We ran r²SCAN on MgS (F-43m) and found that its cell length a is 5.653 Å, its ρ_calc is 2.072 g/cm³, its mean NN distance is 2.448 Å and its mean nearest-neighbour (NN) distance of sulfur for a coordination number of 4 is 2.448 Å. Experimentally, MgS (F-43m) has a = 5.62 Å (zincblende). Experimentally, MgS (cubic, Fm-3m) has a density of 2.68 g/cm³ (298 K).
We ran r²SCAN on AlZnPSe (R3m) (+1.6% biaxial strain in the (0001) plane) and found that its cell length a is 3.983 Å, its unit-cell parameter c is 19.17 Å, its ρ_calc is 3.826 g/cm³, its mean NN distance is 2.378 Å, its shortest Zn nearest-neighbour distance is 2.337 Å and its distance from Zn to its farthest first-shell neighbor is 2.481 Å.
We ran r²SCAN on CuRhScSi2 (F222) and found that its cell length a is 5.455 Å, its b is 5.458 Å, its unit-cell parameter c is 10.04 Å, its ρ_calc is 5.948 g/cm³, its mean NN distance is 2.451 Å and its mean nearest-neighbour (NN) distance of scandium for a coordination number of 16 is 3.061 Å.
We ran r²SCAN on Mg2PbSiAs4 (I-4) and found that its cell length a is 6.018 Å, its unit-cell parameter c is 11.58 Å, its ρ_calc is 4.623 g/cm³ and its mean NN distance is 2.469 Å.
When InTl2ScCl6 (R3) (-3% uniaxial strain along [1-100]) is calculated with GGA-PBEsol, the cell length a is 7.415 Å, the unit-cell parameter c is 18.83 Å, the ρ_calc is 4.248 g/cm³, the mean NN distance is 2.660 Å, the shortest Tl nearest-neighbour distance is 3.117 Å and the distance from Tl to its farthest first-shell neighbor is 3.240 Å.
When SnGe6C (P3m1) (+2.25% uniaxial strain along [0001]) is calculated with r²SCAN, the cell length a is 3.890 Å, the unit-cell parameter c is 13.32 Å, the ρ_calc is 5.389 g/cm³, the mean NN distance is 2.338 Å, the shortest C nearest-neighbour distance is 2.042 Å and the distance from C to its farthest first-shell neighbor is 2.042 Å.
We ran r²SCAN on SnSi2 (I4_1/amd) (-0.75% biaxial strain in the (001) plane) and found that its cell length a is 4.070 Å, its unit-cell parameter c is 17.65 Å, its ρ_calc is 3.973 g/cm³, its mean NN distance is 2.457 Å, its shortest Si nearest-neighbour distance is 2.400 Å and its distance from Si to its farthest first-shell neighbor is 2.570 Å.
We ran r²SCAN on Mg2Cd2STe2Se (Amm2) and found that its cell length a is 4.398 Å, its b is 8.830 Å, its unit-cell parameter c is 12.30 Å, its ρ_calc is 4.449 g/cm³ and its mean NN distance is 2.613 Å.
We ran r²SCAN on Al4Rh3Ru (P4/mmm) and found that its cell length a is 2.981 Å, its unit-cell parameter c is 11.89 Å, its ρ_calc is 8.141 g/cm³ and its mean NN distance is 2.557 Å.
We ran r²SCAN on InAl4P4Sb (R3m) (+3% uniaxial strain along [11-20]) and found that its cell length a is 4.029 Å, its unit-cell parameter c is 49.17 Å, its ρ_calc is 3.311 g/cm³, its mean NN distance is 2.403 Å, its shortest P nearest-neighbour distance is 2.356 Å and its distance from P to its farthest first-shell neighbor is 2.528 Å.
When CuLiFrPo2 (I-4m2) is calculated with r²SCAN, the cell length a is 4.429 Å, the unit-cell parameter c is 16.80 Å, the ρ_calc is 7.170 g/cm³ and the mean NN distance is 3.014 Å.
We ran r²SCAN on Hg3ZnTe4 (Pm) (-2.4% uniaxial strain along [100]) and found that its cell length a is 7.320 Å, its b is 4.580 Å, its unit-cell parameter c is 7.944 Å, its ρ_calc is 7.342 g/cm³, its mean NN distance is 2.737 Å and its shortest Te nearest-neighbour distance is 2.640 Å.